DFT results

compound  space group  case  functional  formation energy [eV/atom]  experimental value
tetragonal FeSr2TlO5  P4/mmm, no. 123  -  r2SCAN  -2.09  -
tetragonal Pt4CaSi4  I422, no. 97  -  r2SCAN  -0.85  -
rhombohedral Sn3Te2I2  R-3m, no. 166  -  r2SCAN  -0.37  -
tetragonal FeLaN2  I-42d, no. 122  -  r2SCAN+rVV10  -0.83  -
PbFCl-type PbIF  -  -  r2SCAN+rVV10  -1.69  -
LiYSe2  R3m  -  r2SCAN+rVV10  -1.94  -
triclinic Th2SiP6O21  P-1, no. 2  without spin polarization  r2SCAN  -2.79  -
orthorhombic CuAc2RbSe4  Cmcm, no. 63  -  r2SCAN  -1.82  -
LaAuSe2  Pbcm  -  r2SCAN  -1.49  -
NaLi3Zn2Cl8  R-3m  -  r2SCAN+rVV10  -1.82  -
cubic Pt6SrP2  Pa-3, no. 205  -  r2SCAN  -0.75  -
cubic PtLa  Fm-3m, no. 225  -  r2SCAN+rVV10  -1.19  PtLa (Cmcm): formation enthalpy = -199 kJ/mol (298 K, high temperature calorimetry)